Crystal & Space group & Functional & Result \\
\hline
RbGeSbBr$_6$ & P312 & r²SCAN+rVV10 & electric field gradient (EFG) V$_{zz}$ at bromine nuclei -19.8 ×10²¹ V/m²; (V$_{xx}$ − V$_{yy}$)/V$_{zz}$ at the Br site 0.71; size of the Br NMR quadrupolar coupling C$_Q$ 148 MHz; highest zero-field quadrupole resonance frequency of the Br nuclei 79.9 MHz \\
Sc2CrGa3 & P63/mmc & r2SCAN & electric field gradient (EFG) V$_{zz}$ at scandium nuclei 1.20 ×10²¹ V/m²; (V$_{xx}$ − V$_{yy}$)/V$_{zz}$ at the Sc site 0.00; size of the Sc NMR quadrupolar coupling C$_Q$ 6.39 MHz; highest zero-field quadrupole resonance frequency of the Sc nuclei 1.37 MHz; electric field gradient (EFG) V$_{zz}$ at chromium nuclei 1.15 ×10²¹ V/m²; (V$_{xx}$ − V$_{yy}$)/V$_{zz}$ at the Cr site 0.00 \\
YAuSn & P63mc & r2SCAN & electric field gradient (EFG) V$_{zz}$ at yttrium nuclei 0.30 ×10²¹ V/m²; (V$_{xx}$ − V$_{yy}$)/V$_{zz}$ at the Y site 0.00; electric field gradient (EFG) V$_{zz}$ at tin nuclei 9.51 ×10²¹ V/m²; (V$_{xx}$ − V$_{yy}$)/V$_{zz}$ at the Sn site 0.00 \\
K$_2$Zn$_2$Be$_3$F$_{12}$ & P2$_1$3 & r2SCAN & electric field gradient (EFG) V$_{zz}$ at beryllium nuclei 0.076 ×10²¹ V/m²; (V$_{xx}$ − V$_{yy}$)/V$_{zz}$ at the Be site 0.54; size of the Be NMR quadrupolar coupling C$_Q$ 0.098 MHz; highest zero-field quadrupole resonance frequency of the Be nuclei 0.051 MHz \\
Pb$_5$SnBr$_{12}$ & C2/m & r²SCAN+rVV10 & electric field gradient (EFG) V$_{zz}$ at tin nuclei 2.28 ×10²¹ V/m²; (V$_{xx}$ − V$_{yy}$)/V$_{zz}$ at the Sn site 0.00 \\
C$_{13}$H$_{14}$O$_3$S & P-1 & r²SCAN+rVV10 & electric field gradient (EFG) V$_{zz}$ at sulfur nuclei -27.0 ×10²¹ V/m²; (V$_{xx}$ − V$_{yy}$)/V$_{zz}$ at the S site 0.62; size of the S NMR quadrupolar coupling C$_Q$ 45.3 MHz; highest zero-field quadrupole resonance frequency of the S nuclei 24.1 MHz \\
CdTe & P6$_3$/m & r²SCAN+rVV10 & electric field gradient (EFG) V$_{zz}$ at cadmium nuclei -3.59 ×10²¹ V/m²; (V$_{xx}$ − V$_{yy}$)/V$_{zz}$ at the Cd site 0.79; electric field gradient (EFG) V$_{zz}$ at tellurium nuclei -10.4 ×10²¹ V/m²; (V$_{xx}$ − V$_{yy}$)/V$_{zz}$ at the Te site 0.85 \\
Na$_2$B$_2$O$_4$(OH)$_4$·6H$_2$O & P-1 & r²SCAN+rVV10 & electric field gradient (EFG) V$_{zz}$ at boron nuclei -0.56 ×10²¹ V/m²; (V$_{xx}$ − V$_{yy}$)/V$_{zz}$ at the B site 0.19; size of the B NMR quadrupolar coupling C$_Q$ 0.554 MHz; highest zero-field quadrupole resonance frequency of the B nuclei 0.279 MHz \\